Calculated properties

formula & space group & functional & remark & result \\
\hline
Nb$_{2}$Pd & Fmmm & DFT-PBEsol & without LO-TO splitting & highest Γ-point phonon frequency 233 1/cm \\
VRhSb & F-43m & MS2 & - & magnetic moment 0.33 μB/atom \\